Calculated properties

| crystal | space group | method | remark | result |
|---|---|---|---|---|
| monoclinic Sc2Ge2O7 | P21/c, No. 14 | r²SCAN+rVV10 | - | elongation of the equilibrium shape 1.01; flatness of the equilibrium shape 1.19; share of the equilibrium shape on its main form of face 29 %; mean surface energy of the equilibrium shape 1.145 J/m²; formation energy of a 5 nm particle -2.630 eV per atom; sphericity of the equilibrium shape 0.92 |
| tetragonal Zr5Te4 | I4/m, No. 87 | r²SCAN+rVV10 | - | elongation of the equilibrium shape 1.82; flatness of the equilibrium shape 1; share of the equilibrium shape on its main form of face 62 %; mean surface energy of the equilibrium shape 0.86 J/m²; formation energy of a 5 nm particle -0.791 eV per atom; sphericity of the equilibrium shape 0.86 |
| rhombohedral Mo3N2 | R-3m, No. 166 | r2SCAN | - | elongation of the equilibrium shape 1.033; flatness of the equilibrium shape 1; share of the equilibrium shape on its main form of face 22 %; mean surface energy of the equilibrium shape 2.75 J/m²; formation energy of a 5 nm particle -0.181 eV per atom; sphericity of the equilibrium shape 0.96 |
| tetragonal Cs2HgPdBr6 | I4/mmm, No. 139 | r²SCAN+rVV10 | - | elongation of the equilibrium shape 1; flatness of the equilibrium shape 1.12; share of the equilibrium shape on its main form of face 55 %; mean surface energy of the equilibrium shape 0.24 J/m²; formation energy of a 5 nm particle -1.099 eV per atom; sphericity of the equilibrium shape 0.93 |
| rhombohedral Sc2AsS | R-3m, No. 166 | r²SCAN+rVV10 | - | elongation of the equilibrium shape 1; flatness of the equilibrium shape 1; share of the equilibrium shape on its main form of face 100 %; mean surface energy of the equilibrium shape 0.841 J/m²; formation energy of a 5 nm particle -1.754 eV per atom; sphericity of the equilibrium shape 0.81 |
| C15 ThIr2 | - | r2SCAN | with most of the surface rearranged | elongation of the equilibrium shape 1; flatness of the equilibrium shape 1; mean surface energy of the equilibrium shape 1.76 J/m²; formation energy of a 5 nm particle -0.611 eV per atom; sphericity of the equilibrium shape 0.98 |
| tetragonal Ba5O4 | I4/m, No. 87 | r²SCAN+rVV10 | - | elongation of the equilibrium shape 1; flatness of the equilibrium shape 1.07; share of the equilibrium shape on its main form of face 28 %; mean surface energy of the equilibrium shape 0.442 J/m²; formation energy of a 5 nm particle -2.369 eV per atom; sphericity of the equilibrium shape 0.93 |
| orthorhombic Y4Zn3Al | Pmmm, No. 47 | r2SCAN | - | elongation of the equilibrium shape 1.01; flatness of the equilibrium shape 1; mean surface energy of the equilibrium shape 1.208 J/m²; formation energy of a 5 nm particle -0.185 eV per atom; sphericity of the equilibrium shape 0.95 |
| orthorhombic In5Ge | Cmmm, No. 65 | r²SCAN+rVV10 | with most of the surface rearranged | elongation of the equilibrium shape 1.06; flatness of the equilibrium shape 1.049; mean surface energy of the equilibrium shape 0.46 J/m²; formation energy of a 5 nm particle 0.190 eV per atom |
| orthorhombic ordered Hf0.5Ti0.5 | Cmcm, No. 63 | r2SCAN | - | elongation of the equilibrium shape 1.01; flatness of the equilibrium shape 1.01; share of the equilibrium shape on its main form of face 21.2 %; mean surface energy of the equilibrium shape 1.95 J/m²; formation energy of a 5 nm particle 0.320 eV per atom; sphericity of the equilibrium shape 0.96 |
| Zr2Nb2C3 | C2/m | r2SCAN | - | elongation of the equilibrium shape 1.02; flatness of the equilibrium shape 1.052; share of the equilibrium shape on its main form of face 58 %; mean surface energy of the equilibrium shape 2.14 J/m²; formation energy of a 5 nm particle -0.576 eV per atom; sphericity of the equilibrium shape 0.85 |
| hexagonal Y3GaN2 | P63/mmc, No. 194 | r2SCAN | - | elongation of the equilibrium shape 1.52; flatness of the equilibrium shape 1; share of the equilibrium shape on its main form of face 54 %; mean surface energy of the equilibrium shape 1.252 J/m²; formation energy of a 5 nm particle -1.260 eV per atom; sphericity of the equilibrium shape 0.92 |
| monoclinic Yb(NO3)3 | P21/c, No. 14 | r2SCAN | - | elongation of the equilibrium shape 1.04; share of the equilibrium shape on its main form of face 76 % |
| YZr5N6 | C2/m | r²SCAN+rVV10 | - | elongation of the equilibrium shape 1; flatness of the equilibrium shape 1; share of the equilibrium shape on its main form of face 65 %; mean surface energy of the equilibrium shape 1.78 J/m²; formation energy of a 5 nm particle -1.817 eV per atom; sphericity of the equilibrium shape 0.81 |
| scheelite-type BaMoO4 | - | r2SCAN | - | elongation of the equilibrium shape 1; flatness of the equilibrium shape 1.18; share of the equilibrium shape on its main form of face 46 %; mean surface energy of the equilibrium shape 0.503 J/m²; formation energy of a 5 nm particle -2.693 eV per atom; sphericity of the equilibrium shape 0.93 |
| tetragonal Nd2BeSb4 | P-4m2, No. 115 | r²SCAN+rVV10 | with most of the surface rearranged | elongation of the equilibrium shape 1.21; flatness of the equilibrium shape 1; share of the equilibrium shape on its main form of face 41 %; mean surface energy of the equilibrium shape 0.89 J/m²; formation energy of a 5 nm particle -0.661 eV per atom; sphericity of the equilibrium shape 0.95 |
| CdI2-type TiTe2 | - | r²SCAN+rVV10 | - | elongation of the equilibrium shape 1; flatness of the equilibrium shape 2.99; share of the equilibrium shape on its main form of face 53 %; mean surface energy of the equilibrium shape 0.37 J/m²; formation energy of a 5 nm particle -0.732 eV per atom; sphericity of the equilibrium shape 0.77 |
| monoclinic Ba5Si8O21 | C2/c, No. 15 | r2SCAN | with most of the surface rearranged | elongation of the equilibrium shape 1; flatness of the equilibrium shape 1.246; share of the equilibrium shape on its main form of face 30 %; mean surface energy of the equilibrium shape 0.96 J/m²; formation energy of a 5 nm particle -3.065 eV per atom; sphericity of the equilibrium shape 0.89 |
| Cu8Ge | I4/mmm | r2SCAN | - | elongation of the equilibrium shape 1.04; flatness of the equilibrium shape 1; share of the equilibrium shape on its main form of face 54 %; mean surface energy of the equilibrium shape 1.44 J/m²; formation energy of a 5 nm particle 0.145 eV per atom; sphericity of the equilibrium shape 0.95 |
| triclinic Y7Ta3O18 | P-1, No. 2 | r2SCAN | - | elongation of the equilibrium shape 1.11; flatness of the equilibrium shape 1.183; share of the equilibrium shape on its main form of face 30 %; mean surface energy of the equilibrium shape 1.11 J/m²; formation energy of a 5 nm particle -3.529 eV per atom; sphericity of the equilibrium shape 0.86 |
| monoclinic Ba2MnO3 | C2/c, No. 15 | r2SCAN | - | elongation of the equilibrium shape 1.16; flatness of the equilibrium shape 1.02; share of the equilibrium shape on its main form of face 21 %; mean surface energy of the equilibrium shape 0.72 J/m²; formation energy of a 5 nm particle -2.455 eV per atom; sphericity of the equilibrium shape 0.92 |
| tetragonal BaAg2SnS4 | I-42m, No. 121 | r²SCAN+rVV10 | - | elongation of the equilibrium shape 1; flatness of the equilibrium shape 1.06; share of the equilibrium shape on its main form of face 46 %; mean surface energy of the equilibrium shape 0.50 J/m²; formation energy of a 5 nm particle -0.823 eV per atom; sphericity of the equilibrium shape 0.89 |
| Sm2BiO2 | I4/mmm | r2SCAN | - | elongation of the equilibrium shape 1.01; flatness of the equilibrium shape 1; share of the equilibrium shape on its main form of face 51 %; mean surface energy of the equilibrium shape 0.83 J/m²; formation energy of a 5 nm particle -2.742 eV per atom; sphericity of the equilibrium shape 0.90 |
| orthorhombic LuMgGaS4 | Imma, No. 74 | r2SCAN | - | elongation of the equilibrium shape 1.08; flatness of the equilibrium shape 1.06; share of the equilibrium shape on its main form of face 44 %; mean surface energy of the equilibrium shape 0.518 J/m²; formation energy of a 5 nm particle -1.407 eV per atom; sphericity of the equilibrium shape 0.91 |
| cubic Y4IrIn | F-43m, No. 216 | r2SCAN | - | elongation of the equilibrium shape 1; flatness of the equilibrium shape 1; share of the equilibrium shape on its main form of face 35 %; mean surface energy of the equilibrium shape 1.154 J/m²; formation energy of a 5 nm particle -0.416 eV per atom; sphericity of the equilibrium shape 0.97 |
| orthorhombic Ti3CSb | Cmcm, No. 63 | r2SCAN | - | elongation of the equilibrium shape 1.25; flatness of the equilibrium shape 1.19; share of the equilibrium shape on its main form of face 41 %; mean surface energy of the equilibrium shape 1.61 J/m²; formation energy of a 5 nm particle -0.573 eV per atom; sphericity of the equilibrium shape 0.91 |
| orthorhombic Al2Mo3O12 | - | r²SCAN+U | - | elongation of the equilibrium shape 1.14; flatness of the equilibrium shape 1.3; share of the equilibrium shape on its main form of face 43 %; mean surface energy of the equilibrium shape 0.47 J/m²; formation energy of a 5 nm particle -2.302 eV per atom; sphericity of the equilibrium shape 0.84 |
| orthorhombic ScGe2 | Cmcm, No. 63 | r2SCAN | with most of the surface rearranged | elongation of the equilibrium shape 1.13; flatness of the equilibrium shape 1.02; share of the equilibrium shape on its main form of face 47 %; mean surface energy of the equilibrium shape 1.041 J/m²; formation energy of a 5 nm particle -0.423 eV per atom; sphericity of the equilibrium shape 0.94 |
| orthorhombic Hf4BN2 | Cmcm, No. 63 | r²SCAN+rVV10 | - | elongation of the equilibrium shape 1.03; flatness of the equilibrium shape 1.01; share of the equilibrium shape on its main form of face 34 %; mean surface energy of the equilibrium shape 2.497 J/m²; formation energy of a 5 nm particle -1.120 eV per atom; sphericity of the equilibrium shape 0.94 |
| monoclinic CaNb2O6 | C2/m, No. 12 | r2SCAN | - | elongation of the equilibrium shape 1.07; flatness of the equilibrium shape 1.188; share of the equilibrium shape on its main form of face 31 %; mean surface energy of the equilibrium shape 0.81 J/m²; formation energy of a 5 nm particle -3.018 eV per atom; sphericity of the equilibrium shape 0.90 |
| tetragonal Zr2Ge | I4/mcm, No. 140 | r2SCAN | - | elongation of the equilibrium shape 1; flatness of the equilibrium shape 1.07; mean surface energy of the equilibrium shape 1.953 J/m²; formation energy of a 5 nm particle -0.500 eV per atom; sphericity of the equilibrium shape 0.96 |
| monoclinic Ag2HgSiSeS3 | Cm, No. 8 | r²SCAN+rVV10 | - | elongation of the equilibrium shape 1.1; share of the equilibrium shape on its main form of face 31 %; sphericity of the equilibrium shape 0.927 |